Computed values

Calculations on Cl5 Cs2 O1 Sb1 (space group I4mm) with HSE (remark: without LO-TO splitting) yield a highest zone-center phonon of 785 cm⁻¹. Calculations on In2Ga2N3Sb (space group R3m) (at 4 GPa) with SOGGA11 yield a density of states within about 0.2 eV of the Fermi level of 0.166 states/eV per atom.